| Formula | Symmetry | Method | Result |
|---|---|---|---|
| Ni5Ge2 | Cccm | DFT-r2SCAN | average QTAIM atomic volume of Ni 10.9 Å^3; average QTAIM atomic volume of Ge 13.1 Å^3 |
| MgInAl | C2/m | DFT-r2SCAN | Fermi-level DOS projected onto In 5s orbitals (per eV per In atom) 0.11; Fermi-level DOS projected onto In 5p orbitals (per eV per In atom) 0.42; Fermi-level DOS projected onto Al 3p orbitals (per eV per Al atom) 0.35 |